Calculated properties

Formula & Space group & Functional & Remark & Result & measured \\
\hline
SrCaFe2O5 & P212121 & DFT-r2SCAN & - & largest local moment 3.74 μ_B; spontaneous magnetization 0.00 T; magnetic energy difference ΔE = E$_{other}$ − E$_{FM}$ (lowest-energy other order) -301 meV per magnetic atom & - \\
Bi$_{3}$Fe$_{5}$O$_{12}$ garnet & - & r2SCAN+U & - & largest local moment 3.97 μ_B; spontaneous magnetization 0.23 T; magnetic energy difference ΔE = E$_{other}$ − E$_{FM}$ (lowest-energy other order) -209 meV per magnetic atom & Bi3Fe5O12 (garnet, Ia-3d): saturation magnetisation 0.12 T (reactive ion beam sputtered film on Gd3ScGa5O12) \\
LaO & Cm & r2SCAN+rVV10 & the magnetic order is undecided & largest local moment 0.09 μ_B; spontaneous magnetization 0.01 T; Fermi-level spin polarization magnitude 1 % & - \\
NbV$_{5}$Ni$_{4}$Si$_{2}$ & Imma & DFT-r2SCAN & - & largest local moment 1.44 μ_B; spontaneous magnetization 0.00 T; Fermi-level spin polarization magnitude 0.00 %; magnetic energy difference ΔE = E$_{other}$ − E$_{FM}$ (lowest-energy other order) -34 meV per magnetic atom & - \\
ThPt$_{63}$ & Fm-3m & DFT-r2SCAN & the magnetic order is undecided & largest local moment 0.30 μ_B; spontaneous magnetization 0.16 T; Fermi-level spin polarization magnitude 17 %; magnetic energy difference ΔE = E$_{other}$ − E$_{FM}$ (lowest-energy other order) 1 meV per magnetic atom & - \\
PrCoGe2 & Cmcm & DFT-r2SCAN & 4f moments left out & largest local moment 0.78 μ_B; spontaneous magnetization 0.00 T; Fermi-level spin polarization magnitude 0.00 %; magnetic energy difference ΔE = E$_{other}$ − E$_{FM}$ (lowest-energy other order) -8 meV per magnetic atom & - \\
Ni$_{5}$Pt$_{2}$Ge & Immm & DFT-r2SCAN & - & largest local moment 0.70 μ_B; spontaneous magnetization 0.42 T; Fermi-level spin polarization magnitude 33 %; magnetic energy difference ΔE = E$_{other}$ − E$_{FM}$ (lowest-energy other order) 49 meV per magnetic atom & - \\
Mo$_{4}$FeCo$_{3}$Si$_{4}$ & Pm & DFT-r2SCAN & - & largest local moment 2.20 μ_B; spontaneous magnetization 0.24 T; Fermi-level spin polarization magnitude 8 %; magnetic energy difference ΔE = E$_{other}$ − E$_{FM}$ (lowest-energy other order) 6 meV per magnetic atom & - \\